DFT results

## SrMgZn2 in R-3m
TASK results
density of states within about 0.2 eV of the Fermi level: 0.433 states/eV per atom
mean Fermi velocity: 6.416 10⁵ m/s

## La4YSe5(001) surface in I4/m, 11.9 Å thin film
GGA-PBEsol results
remark: doubtful
density of states within about 0.2 eV of the Fermi level: 0.607 states/eV per atom

## ZrAuCu(100) surface in I4mm, 3.4 Å thin film
r²SCAN results
remark: doubtful
density of states within about 0.2 eV of the Fermi level: 0.403 states/eV per atom

## 4H-Ag(11-20) surface in P63/mmc, 8.6 Å thin film
HSE03 results
remark: doubtful
density of states within about 0.2 eV of the Fermi level: 0.128 states/eV per atom

## ScVFe2(110) surface in P4/mmm, 10.3 Å thin film
GGA-PBEsol results
density of states within about 0.2 eV of the Fermi level: 0.953 states/eV per atom

## Mg2GaGe(010) surface in P21/m, 4.0 Å thin film
AM05 results
density of states within about 0.2 eV of the Fermi level: 0.176 states/eV per atom

## MgRhCoSi in F-43m, (110) surface, 8.2 Å film
GGA-PBEsol results
density of states within about 0.2 eV of the Fermi level: 0.639 states/eV per atom

## Y3Ni2AuIn3 in P-62m
r²SCAN results
density of states within about 0.2 eV of the Fermi level: 0.605 states/eV per atom

## PdNiZnIn(110) surface in F-43m, 10.9 Å thin film
DFT-LDA results
density of states within about 0.2 eV of the Fermi level: 0.504 states/eV per atom

## TiIn, (001) surface slab, ~10 Å slab cut parallel to {10-10} of the hexagonal parent structure, with Ga occupying the outermost In sites
r²SCAN results
density of states within about 0.2 eV of the Fermi level: 0.633 states/eV per atom
spin polarisation near the Fermi level: 23.74 %
largest spin moment on one atom: 1.302 μB

## TiPdNiAl(110) surface in F-43m, 6.4 Å thin film
HSE results
remark: doubtful
density of states within about 0.2 eV of the Fermi level: 0.311 states/eV per atom

## V4C3(10-11) surface in R-3m, 5.0 Å thin film
HSE results
density of states within about 0.2 eV of the Fermi level: 0.372 states/eV per atom

## LaIrAl3(100) surface in I4mm, 10.7 Å thin film
vdW-DF-C09 results
density of states within about 0.2 eV of the Fermi level: 0.724 states/eV per atom

## TaPt2(001) surface in Cmcm, 4.7 Å thin film
HSE results
density of states within about 0.2 eV of the Fermi level: 0.521 states/eV per atom

## NbSiSe in P4/nmm, 2D slab, number of layers: 3
rVV10 results
density of states within about 0.2 eV of the Fermi level: 0.450 states/eV per atom

## YNiGe2(100) surface in Cmcm, 4.0 Å thin film
DFT-LDA results
density of states within about 0.2 eV of the Fermi level: 0.774 states/eV per atom

## WPtNi(100) surface in I4mm, 4.1 Å thin film
vdW-DF-cx results
density of states within about 0.2 eV of the Fermi level: 1.327 states/eV per atom

## BaCaAg2Zn2 in P-3m1, (11-20) surface, 9.3 Å film
HSEsol+SOC results
density of states within about 0.2 eV of the Fermi level: 0.487 states/eV per atom

## NiAs-type CoS in P63/mmc
r2SCAN+rVV10 results
density of states within about 0.2 eV of the Fermi level: 0.563 states/eV per atom
mean Fermi velocity: 3.750 10⁵ m/s

## Zr3Ga3Al, (100) film, about 10 Å thick (on the ordered crystal's own axes), with In for the outermost Al
HSE results
density of states within about 0.2 eV of the Fermi level: 0.320 states/eV per atom

## TaSn, (001) film, about 11 Å thick, with Ga for the outermost Sn
GGA-PBEsol results
density of states within about 0.2 eV of the Fermi level: 0.614 states/eV per atom

## NbW3S7Se in Cm, 2D slab, number of layers: 2
rev-vdW-DF2 results
density of states within about 0.2 eV of the Fermi level: 0.333 states/eV per atom

## RuRh2Ga3(10-10) surface in P-3m1, 11.0 Å thin film
HSE results
density of states within about 0.2 eV of the Fermi level: 0.323 states/eV per atom

## YScCu(110) surface in I4mm, 9.4 Å thin film
SOGGA results
density of states within about 0.2 eV of the Fermi level: 1.253 states/eV per atom